Within r2SCAN with HSE06 band edges, a RuO₂/ZnS(001) Schottky junction (remark: this method failed a lab check: a barrier's change between two contacts on one III–V crystal; this method failed a lab check: a barrier's change between two nitrides or other such compounds on Si or Ge) is found to have an electron barrier height of 2.23 eV and a hole barrier height of 1.13 eV.
Within r²SCAN, the (111) surface of Cr5B6 [Cmmm] is found to have a work function Φ of 5.08 eV.
Within r2SCAN+rVV10 with HSE06 band edges, Pm-3m KMgF3(100) on R-3m Ba3V2O8(01-12), fit 2 is found to have a band offset VBM(KMgF₃) − VBM(Ba₃V₂O₈) of -1.53 eV and a band offset CBM(KMgF₃) − CBM(Ba₃V₂O₈) of 2.93 eV.
Sr2Cd2SbAsF2 [R3m] was studied in r2SCAN+rVV10, where its mass density equals 5.58 g cm⁻³, its energy relative to competing phases equals 87 meV/atom and its cohesive energy equals 3.74 eV/atom.
Within r2SCAN+rVV10, Pnma SnS(100) on F-43m BP(110) is found to have a W_sep of 1.11 J/m2, a minimum atom–atom distance between film and substrate of 1.92 Å and an interface dipole of -1.57 eV.
Within r2SCAN+rVV10 with HSE06 band edges, hexagonal MoS₂(0001) on top of pyroxene-type BiGaO₃(010) is found to have a band offset VBM(MoS₂) − VBM(BiGaO₃) of -0.243 eV and a band offset CBM(MoS₂) − CBM(BiGaO₃) of -1.74 eV.
P2/c ScTaO4(110) on C2221 Y3TaO7(100) was studied in r2SCAN+rVV10, where its W_sep equals 1.78 J/m2, its minimum atom–atom distance between film and substrate equals 1.92 Å and its interface dipole equals 1.35 eV.
Within r²SCAN, trigonal Cr₄ZnSe₃S [P3̄1m] is found to have a cell volume per atom of 18.1 A^3/atom.